| compound | symmetry | case | theory | remark | activation energy for interstitial diffusion at equilibrium under Mo-rich conditions, referenced to the most stable site [eV] | activation energy for interstitial diffusion at equilibrium under Si-rich conditions, referenced to the most stable site [eV] |
|---|---|---|---|---|---|---|
| MoSi₂ | I4/mmm | dissolved Mg, chemical-potential range limited by precipitation of the pure elements or by vacancies forming spontaneously, without other compounds as competing phases | optB86b-vdW on r2SCAN geometries | not checked against measurements; may not be converged with the cell's size; this route is in doubt | 6.93 | 6.24 |